We ran DFT (r2SCAN) on a neutral As-site vacancy (site 1 of 3) in Ga3B3NAs5 (space group P2, #3) (supercell size: 24 atoms) and found that its avg. 1NN radial relaxation around the defect (+ outward, − inward) is -0.620 angstrom and its largest displacement of a host atom is 2.475 angstrom.
We ran DFT (r2SCAN) on a neutral Sb-on-Pd antisite (5-fold site) in Sr2CaPd3Sb4 (space group P-4m2, #115) (supercell size: 30 atoms) and found that its avg. 1NN radial relaxation around the defect (+ outward, − inward) is 0.208 angstrom and its largest displacement of a host atom is 0.422 angstrom.
We ran DFT (r2SCAN) on a neutral Sn-site vacancy (6-fold site) in Ru3Sn2S2 (space group R-3m, #166) (supercell size: 28 atoms) and found that its avg. 1NN radial relaxation around the defect (+ outward, − inward) is 0.152 angstrom and its largest displacement of a host atom is 0.184 angstrom.
When a neutral I-site vacancy (site 2 of 2) in CsAuI4O12 (space group C2, #5) (supercell size: 36 atoms) is calculated with DFT (PBEsol), the avg. 1NN radial relaxation around the defect (+ outward, − inward) is -0.820 angstrom and the largest displacement of a host atom is 1.563 angstrom.
We ran r2SCAN+rVV10 on a neutral Tc-on-Cl antisite in CoTcCl6 (space group P-31m) (24-atom cell) and found that its avg. 1NN radial relaxation around the defect (+ outward, − inward) is -0.370 angstrom and its largest displacement of a host atom is 0.586 angstrom.
When a neutral Li vacancy in Cs2LiBi (space group Cmcm) (32-atom cell) is calculated with DFT (r2SCAN), the avg. 1NN radial relaxation around the defect (+ outward, − inward) is 0.126 angstrom and the largest displacement of a host atom is 0.129 angstrom.
We ran DFT (r2SCAN) on a neutral Pt-on-Y antisite in Y2Pt3AlSi4 (space group P-4m2, #115) (supercell size: 30 atoms) and found that its avg. 1NN radial relaxation around the defect (+ outward, − inward) is 0.003 angstrom and its largest displacement of a host atom is 0.166 angstrom.
We ran DFT (r2SCAN) on a neutral Nb-on-Ni antisite (site 3 of 3) in NbNi7 (space group P-6m2) (24-atom cell) and found that its avg. 1NN radial relaxation around the defect (+ outward, − inward) is 0.049 angstrom and its largest displacement of a host atom is 0.204 angstrom.
We ran DFT (r2SCAN) on a neutral Hf-site vacancy (14-fold site) in Hf3InN (space group Cmcm, #63) (supercell size: 30 atoms) and found that its avg. 1NN radial relaxation around the defect (+ outward, − inward) is 0.115 angstrom and its largest displacement of a host atom is 0.156 angstrom.
When a neutral Mg-site vacancy (site 1 of 2) in Mg2Zn4SSe5 (space group P3m1, #156) (supercell size: 48 atoms) is calculated with DFT (r2SCAN), the avg. 1NN radial relaxation around the defect (+ outward, − inward) is -0.127 angstrom and the largest displacement of a host atom is 0.176 angstrom.
When a neutral O-site vacancy (site 1 of 2) in Nb2VO6 (space group P4_2/mnm, #136) (supercell size: 36 atoms) is calculated with DFT (r2SCAN) (remark: not the ground state), the avg. 1NN radial relaxation around the defect (+ outward, − inward) is -0.003 angstrom and the largest displacement of a host atom is 0.076 angstrom.
When a neutral Mg-on-Se antisite in wurtzite magnesium selenide (space group P6_3mc, #186) (supercell size: 36 atoms) is calculated with DFT (r2SCAN) (remark: doubtful: a label or description may not fit the structure that was computed), the avg. 1NN radial relaxation around the defect (+ outward, − inward) is 0.306 angstrom and the largest displacement of a host atom is 2.193 angstrom.